crystalline NbN on a-Al2O3, interfacial oxygen 4.5 nm⁻² by r²SCAN (remark: a learned potential made the glass; this method failed its lab check) → effective work function (EWF) 5.469 eV
Ir3In on a-ZrO2 by r²SCAN (remark: a learned potential made the glass; this method failed a lab check: effective work function on HfO₂) → effective work function (EWF) 4.269 eV
Pnnm CrB4(100)/I4/mmm OsAl2(001) by r2SCAN+rVV10 → d_min (film–substrate) 2.26 Å, interface dipole Δ 0.44 eV
In(101) on Mo-ended Mo2B(001) (CuAl2 structure) by r2SCAN+rVV10 → interfacial work of separation 2.80 J/m2, metal–substrate work of adhesion W_a (not exceeding 2σ_metal) 1.03 J/m2, equilibrium wetting angle θ_eq 0 deg, vertical distance across the interface 2.38 Å
Ir(111)/quartz-type GeO2(0001) interface by r2SCAN+rVV10 (remark: this method failed a lab check: a work of adhesion's change between two substrates) → interfacial work of separation 0.45 J/m2, metal–substrate work of adhesion W_a (not exceeding 2σ_metal) 0.45 J/m2, equilibrium wetting angle θ_eq 148 deg
Ti(0001) on LaScO3(100) (orthorhombic perovskite structure) by r2SCAN+rVV10 (remark: this method failed a lab check: a work of adhesion's change between two substrates) → interfacial work of separation 2.28 J/m2, metal–substrate work of adhesion W_a (not exceeding 2σ_metal) 2.28 J/m2, equilibrium wetting angle θ_eq 93 deg
junction between AgTa0.75Sb0.25O3 and K0.5Na0.5NbO3, coherently strained to (001)-oriented K0.5Na0.5NbO3 by a dielectric-dependent hybrid with spin–orbit coupling (remark: this method failed a lab check: barrier for electrons) → conduction band offset E_c(second layer) − E_c(first layer) -0.769 eV
PdCu3/diamond(110) interface by r²SCAN → areal energy density of the interface 4.23 J/m2
VNi2Ga/GaN(10-10) interface by r²SCAN → areal energy density of the interface 1.56 J/m2
Cu(001) on AlF3(10−10) (rhombohedral trifluoride structure) by r2SCAN+rVV10 (remark: this method failed a lab check: a work of adhesion's change between two substrates) → interfacial work of separation 0.23 J/m2, metal–substrate work of adhesion W_a (not exceeding 2σ_metal) 0.23 J/m2, equilibrium wetting angle θ_eq 153 deg
Ga(010)/GaN(10−10) interface by r2SCAN+rVV10 (remark: this method failed its lab check) → interfacial work of separation 1.95 J/m2, metal–substrate work of adhesion W_a (not exceeding 2σ_metal) 1.95 J/m2, equilibrium wetting angle θ_eq 61 deg
Im-3m Fe(110)/Cmc21 Mg2PN3(100) by r2SCAN+rVV10 → d_min (film–substrate) 2.03 Å, interface dipole Δ 2.59 eV
TiN(001)/LaAlO3(10−10) interface by r2SCAN+rVV10 with HSE06 band edges → φ_Bn 0.96 eV
P4132 Ta3Al2C(100) on Pbca HfO2(010) by r2SCAN+rVV10 (remark: this method failed a lab check: work of separation) → interfacial work of separation 2.58 J/m2
Pnma Na2S5(110) on top of R3m MoS2(0001) by r2SCAN+rVV10 with HSE06 band edges → valence band offset E_v(film) − E_v(substrate) 0.26 eV, conduction band offset E_c(film) − E_c(substrate) 1.63 eV
P6/mmm YSi2(11-20) on Im-3m Ta(111) by r2SCAN+rVV10 → interfacial work of separation 3.32 J/m2, d_min (film–substrate) 2.63 Å, work function difference (film minus the substrate) -0.09 eV
P63/mmc C(0001) on a P21/m ZrSe3(001) substrate by r2SCAN+rVV10 with HSE06 band edges (remark: this method failed a lab check: a barrier's change between two metals on one substrate) → φ_Bn 0.27 eV, φ_Bp 0.67 eV
Fm-3m BaO(100) on P-4m2 AlInAs2(001) [zincblende (100)] by r2SCAN+rVV10 → interfacial work of separation 0.81 J/m2, d_min (film–substrate) 2.10 Å, interface dipole Δ -2.20 eV
WSi2N4 on GaTe by r2SCAN+rVV10 with HSE06 band edges (remark: this method failed a lab check: barrier for holes) → valence band offset E_v(bottom layer) − E_v(top layer) 0.085 eV
I-doped Ti at 500 K by r²SCAN → intergranular segregation free energy -0.471 eV, strongest segregation energy -0.555 eV, ΔV per solute atom 3.885 Å3
P63/mmc PdTe(10-10)/R-3m RbTmS2(10-14) by r2SCAN+rVV10 (remark: this method failed a lab check: work of separation) → interfacial work of separation 0.35 J/m2
Pm-3m NdCd(100)/I41/amd HfSiO4(101) by r2SCAN+rVV10 → d_min (film–substrate) 2.40 Å, interface dipole Δ 1.06 eV
P6/mmm AlB2(10-12)/Fd-3m Si(100) by r2SCAN+rVV10 → d_min (film–substrate) 1.99 Å, interface dipole Δ 0.27 eV
junction between Y0.5Bi0.5InO3 and PbTiO3, coherently strained to (001)-oriented PbTiO3 by a dielectric-dependent hybrid with spin–orbit coupling (remark: this method failed a lab check: barrier for electrons) → conduction band offset E_c(second layer) − E_c(first layer) -1.589 eV
P63mc BeO(10-10) on top of I-42d AgInS2(110) by r2SCAN+rVV10 with HSE06 band edges → valence band offset E_v(film) − E_v(substrate) -2.90 eV, conduction band offset E_c(film) − E_c(substrate) 5.24 eV
P4/nmm LaOF(101)/Fm-3m Ir(111) by r2SCAN+rVV10 (remark: an idealized interface; this method failed its lab check) → frozen-ion inverse interfacial capacitance -1.0 m²/F, additional equivalent oxide thickness (EOT) with clamped ions -0.3 Å
Sn occupying the Si site at the junction of C49 TiSi2(021) with Si(110), 0.6×10¹⁴ per cm² by r²SCAN (remark: an idealized interface; this method failed its lab check) → electron Schottky barrier height shift, doped minus undoped -0.01 eV
Re(0001)/ZnF2(110) interface by r2SCAN+rVV10 with HSE06 band edges → φ_Bn 1.96 eV
Ga in place of Si at the interface of C49-TiSi2(021) on Si(110), 1.19×10¹⁴ per cm² by HSE (remark: the contact is strongly strained; an idealized interface; the same calculation in r2SCAN failed its lab check) → substitutional impurity energy in the bulk of the silicon, referenced to the principal interfacial site 1.21 eV, energy at the substitutional site in the third Si atomic layer relative to the main interface site 0.76 eV, energy with respect to the main interfacial site when replacing Si in the first atomic layer of silicon 0.00 eV, segregation-profile energy at the Si site in the bulk-like region of C49-TiSi2, zero at the main interface site 0.28 eV
crystalline IrPt on a-HfO2, interfacial oxygen 7 nm⁻² by r²SCAN (remark: a learned potential made the glass) → vacuum work function of the separated metal slab 6.669 eV, work of separation W_sep without relaxation 1.663 J/m2
ScPd3/diamond(100) interface by r²SCAN → areal energy density of the interface 4.26 J/m2
In0.1875Al0.5Ga0.3125Sb/In0.625Ga0.375As0.8125Sb0.1875 on InAs(001) by HSE06 with spin–orbit coupling → conduction band offset E_c(second layer) − E_c(first layer) -1.212 eV, valence band offset E_v(first layer) − E_v(second layer) 0.269 eV, theoretical E_g(first layer) 1.111 eV, theoretical E_g(second layer) 0.168 eV